DFT results

r2SCAN+rVV10 gives NaPrSnSe3 (P3m1) a bulk modulus K of 40 GPa.
r²SCAN gives Cs4HgGa12Sb6P4 (R3) a G of 32 GPa and an E-modulus of 78 GPa.
r²SCAN gives GeS2 (I-42d) a lattice thermal conductivity along the a axis at 300 K from the Boltzmann transport equation with r2SCAN of 6.55 W/mK, a lattice thermal conductivity along the b axis at 300 K (BTE, r2SCAN) of 6.55 W/mK, a κ_L along c at 300 K (r2SCAN-BTE) of 8.99 W/mK, a mean free path above which phonons carry half of the heat at 300 K (Boltzmann transport, r²SCAN) of 37.0 nm, an average LTC at 300 K excluding isotope scattering, from r2SCAN Boltzmann transport calculations of 7.57 W/mK and a fractional four-phonon contribution to the inverse lifetime of heat-carrying phonons at 300 K from Boltzmann transport theory at the r2SCAN level of 13.3 %.
r2SCAN+rVV10 gives the (111) surface of ThCu5Sn (Pnma) a surface energy σ of 1.83 J/m2.
fully quasi-harmonic phonons in HSE06 (with r2SCAN's k-mesh correction) predicts that zircon-type NbBO4 has a full-QHA orientation-averaged linear expansion coefficient α_L at 300 K with the HSE06 hybrid functional of 3.3 10⁻⁶/K.
r²SCAN predicts that YOF (Pbca) (temperature: 300) has a κ_L along c at 300 K (r2SCAN-BTE) of 6.73 W/mK.
GGA-PBEsol predicts that V2Mo2Fe2Si5 (Ibam) has a bulk modulus K of 223 GPa.
r²SCAN predicts that Nb3Mo2Tc3 (Pmmm) has a heat of formation of -0.28 eV per atom.
Meep, on r2SCAN with the gap of HSE06 gives Ba2AgReN4 (P21/m) a wire-grid polarizer extinction ratio at 193 nm of 36.3 dB and a wire-grid polarizer transmittance at 193 nm of 27 %.
linear response in PBEsol, with spin-orbit coupling predicts that D022 TaPt3 (I4/mmm) has an electron-phonon coupling strength (SOC included) of 0.23.
r2SCAN's bands fitted to HSE06's (with spin-orbit coupling) predicts that KAlSb4 (Pnma) (temperature: 600, bands: hse06, carriers: electrons, doping: 19) has an input bandgap (HSE06+SOC) of 0.66 eV.
r2SCAN+rVV10 gives Au2Sb2TeSe (Cc) a heat of formation of -0.14 eV per atom.
r²SCAN predicts that Cu3Au3Nb2Se8 (P-43m) has a lattice thermal conductivity along the a axis at 300 K from the Boltzmann transport equation with r2SCAN of 0.67 W/mK, a lattice thermal conductivity along the b axis at 300 K (BTE, r2SCAN) of 0.67 W/mK, a κ_L along c at 300 K (r2SCAN-BTE) of 0.67 W/mK, a mean free path above which phonons carry half of the heat at 300 K (Boltzmann transport, r²SCAN) of 76.7 nm, an average LTC at 300 K excluding isotope scattering, from r2SCAN Boltzmann transport calculations of 0.67 W/mK and a fractional four-phonon contribution to the inverse lifetime of heat-carrying phonons at 300 K from Boltzmann transport theory at the r2SCAN level of 26.4 %.
HSE06 predicts that Ga2GeSe (Pna21) has a calculated band gap of 1.06 eV.
r²SCAN gives CaAlO(BO3) (Cccm) a calculated band gap of 5.19 eV.
r²SCAN predicts that Na2BeSi5 (I-42d) has a volume per atom of 17.9 A^3/atom.
r²SCAN predicts that Be5Al6O14 (P21) has a G of 124 GPa and an E-modulus of 309 GPa.
r²SCAN predicts that Li2GaC3 (P-3m1) has a volume per atom of 11.5 A^3/atom.
r2SCAN+rVV10 gives Na4CoGa3O8 (R-3m) a calculated band gap of 2.24 eV.
the Boltzmann equation for a metal (on r2SCAN's electron-phonon coupling, with PBEsol's spin-orbit correction) gives Sc2TcAu (P4/mmm) (spin-orbit: if heavy) a ρ_ph(300 K) from r2SCAN with any SOC correction of 16.75 μΩ-cm, a r2SCAN electron-phonon resistivity at 300 K in the lowest-resistivity direction, including any SOC correction of 12.84 μΩ-cm, a resistivity anisotropy ρ_max/ρ_min (r2SCAN, with any spin-orbit correction) of 1.54, an electron mean free path λ at 300 K (r2SCAN, with any SOC correction) of 11.7 nm, a Drude relaxation time at 300 K of 17.6 fs and a r2SCAN resistivity of a square wire of width 8 nm at 300 K, including any spin-orbit correction of 21.9 μΩ-cm.
r2SCAN+rVV10 gives Al10As4S9 (P63) a net spin moment of 0.00 μ_B/atom.
HSE06 gives Tl2AsP (I-42d) a calculated band gap of 0.00 eV.
r2SCAN, with a whole hole predicts that NF3 (P63mc) (element: F, hole: whole) has a F K-edge energy at the first inflection point (full core hole) of 687.2 eV, a photon energy of the first F K-edge NEXAFS peak (FCH) of 687.6 eV, a σ_abs at the first F K-edge XAS peak (FCH) of 2.587 Mb and a F K-edge XAS energy at maximum intensity, E_max (FCH) of 687.6 eV.
HSE06 gives AgCuVO4 (Pnma) (temperature: 300) (remark: without scattering by spins) a lattice thermal conductivity along the most conductive direction at 300 K from the Boltzmann transport equation with HSE06 of 1.68 W/mK, an average lattice thermal conductivity without isotope scattering at 300 K from the Boltzmann transport equation using HSE06 of 1.55 W/mK, a κ_L along a at 300 K (HSE06, BTE) of 1.64 W/mK, a lattice thermal conductivity κ_b at 300 K from HSE06 BTE calculations of 1.68 W/mK and a phonon thermal conductivity along c at 300 K from Boltzmann transport calculations with the HSE06 hybrid functional of 1.29 W/mK.